Simulation summary

DFT (LDA) gives CsRbSeF6 in P3m1 a computed smallest direct gap of 4.608 eV.

DFT-r2SCAN predicts that TaMo4 in I4/m (+3.6% biaxial strain in the (001) plane) has a lattice constant a of 7.361 Å, a lattice constant c of 3.107 Å, a density of 11.14 g/cm³, a mean distance to the nearest neighbour of 2.783 Å, a shortest distance from Mo to its first shell of neighbours of 2.773 Å and a longest distance from Mo to its first shell of neighbours of 2.825 Å.

DFT-r2SCAN gives hexagonal ScInSe2 in P63/mmc (-1% (0001) biaxial strain) a computed band gap of 0.37 eV.

DFT-PBEsol gives monoclinic La2AgZn3 in Cm a volume of 21.8 Å³ per atom.

BEEF-vdW predicts that IrCu2Al in F-43m has a formation energy of -0.31 eV per atom.

DFT-r2SCAN predicts that trigonal Sn3TiS2Se3 in P3m1 has a computed band gap of 0.00 eV.

r2SCAN+rVV10 predicts that orthorhombic TaCo5 in Cmmm (at the lattice parameters of TaRh5) has a computed band gap of 0.00 eV.

DFT-PBEsol predicts that monoclinic Ru4TiO8 in C2/m has a density of states within about 0.4 eV of the Fermi level of 0.565 states/eV per atom.

PET-OMat-S (machine-learned potential) gives rhombohedral CaPtCu2 in R3m a volume of 19.4 Å³ per atom.

PET-OMAD-S+D3(BJ) (machine-learned potential) gives rhombohedral NaYSSe in R3m an elastic constant C44 of 29.20 GPa, a Poisson's ratio (Hill average) of 0.244, a longitudinal speed of sound in a polycrystal of 4.667 km/s, a transverse speed of sound in a polycrystal of 2.714 km/s and an elastic Debye temperature of 318.2 K.

DFT-r2SCAN gives monoclinic Y3CuO6 in P2/m a mean distance from Y to its 6 nearest neighbours of 2.313 Å.

r2SCAN+rVV10 gives tetragonal CoNiHg2 in P4/mmm a density of states within about 0.4 eV of the Fermi level of 0.571 states/eV per atom, a spin polarisation near the Fermi level of -18.50 % and a largest spin moment on one atom of 1.923 μB.